DFT results

Compound & Case & Functional & Remark & Result \\
\hline
gas-phase dissociation InMe(NHtBu)⁺ → In(NHtBu)⁺ + CH3 & - & ωB97M-V//ωB97X-D3(BJ) & not checked against measurements & dissociation energy (T = 0 K) 2.14 eV \\
w-Al$_{0.75}$Sc$_{0.25}$N with 2.08% P on the anion sublattice & fully relaxed, single Al$_{36}$Sc$_{12}$PN$_{47}$ SQS, single domain & DFT (PBEsol) & not checked against measurements & stiffness tensor element c$_{11}$ 306 GPa; stiffness tensor element c$_{12}$ 146 GPa; stiffness tensor element c$_{13}$ 123 GPa; stiffness tensor element c$_{33}$ 226 GPa; stiffness tensor element c$_{44}$ 96 GPa \\
Σ3 (112) symmetric tilt grain boundary about the [1-10] axis in CsCl-type RuAl, with Ta substituting for Ru & 4.59 solutes per nm² of boundary & r²SCAN + Landauer transport & this method missed its lab check on pure metals' clean boundaries; the solute changed the boundary's structure; may not be converged & change in specific resistance relative to the clean grain boundary 1.09 fΩ m²; AR 1.75 fΩ m²; mean electron reflection probability 70.5 %; ballistic Landauer conductance per unit area 0.4029 ×10¹⁵ S/m² \\
nitrogen-on-oxygen substitutional defect in amorphous indium-gallium-zinc oxide (In:Ga:Zn molar ratio of 5:1:6) & O site, d(O–Zn) = 1.91, 1.93, 1.94, 1.98 Å in the pristine structure & DD-PBE0 & a learned potential made the glass; not checked against measurements, and a related check on crystals missed; a single hole may be bound too weakly; one site in one model & effective U of the defect 0.33 eV \\